Calculated properties

Within r²SCAN+rVV10, the reaction B-N + HF → B-F + H-N of one molecule with one B-N bond in amorphous sp²-bonded BN (at one 1.46 Å bond picked for a low transition state, with the attacked B bonded to 3 N, and the leaving N to 3 B at angles of 95° and 139° to the bond, with the molecule beside it, before it reacts) (remark: the glass is a bond-switching model) is found to have a distance from the attacked B to the leaving N of 1.50 Å, a distance from the attacked B to the molecule's F of 2.87 Å, a distance from the molecule's F to the transferred H of 1.01 Å and a distance from the leaving N to the transferred H of 1.55 Å.